{"compound": "AgF₃ (silver fluoride)", "space_group": "P6₃22", "method": "r2SCAN", "density ρ [g/cm3]": 5.06}
{"compound": "YbMgIn", "space_group": "P-62m", "method": "r2SCAN", "net magnetic moment μ [μ_B/atom]": 0.00}
{"compound": "La₂OCl₄", "space_group": "P2₁/m", "method": "r2SCAN+rVV10", "density ρ [g/cm3]": 4.50, "energy above the convex hull of competing phases [meV atom⁻¹]": 55, "atomization energy per atom [eV per atom]": 5.49}
{"compound": "Ca₃CdSn₂ intermetallic", "space_group": "P4/mmm", "method": "PBEsol", "ΔEf [eV per atom]": -0.57}
{"compound": "RbMn₂CuSb₂ (rubidium manganese copper antimonide)", "space_group": "I4/mmm", "method": "r2SCAN+rVV10", "ΔEf [eV per atom]": -0.21}
{"compound": "Th₃Ir₂AuAl₃ intermetallic", "space_group": "P6̄2m", "system": "spin-paired calculation", "method": "r2SCAN", "density ρ [g/cm3]": 11.78, "atomization energy per atom [eV per atom]": 6.05, "DOS(EF) [per eV per atom]": 0.31}
{"compound": "HgHfB₂O₆", "space_group": "P1", "method": "r2SCANh", "mean atomic volume [A^3/atom]": 11.1}
{"compound": "BaAg₂SnSe₄ (barium silver tin selenide)", "space_group": "I222", "method": "HSEsol", "ΔEf [eV per atom]": -0.86}
{"compound": "Y3InB", "space_group": "Pm-3m", "method": "r2SCAN", "mean atomic volume [A^3/atom]": 25.7}
{"compound": "ZrFeO₃F₂", "space_group": "C2/c", "method": "r2SCAN", "density ρ [g/cm3]": 4.52, "energy above the convex hull of competing phases [meV atom⁻¹]": 27, "atomization energy per atom [eV per atom]": 5.77}
{"compound": "IrSeBr", "space_group": "Pnma", "method": "r2SCAN+rVV10", "ΔEf [eV per atom]": -0.31}
{"compound": "Cs₂HgNiCl₆ (cesium mercury nickel chloride)", "space_group": "Fm3̄m", "method": "r2SCAN+rVV10", "energy above the convex hull of competing phases [meV atom⁻¹]": 33}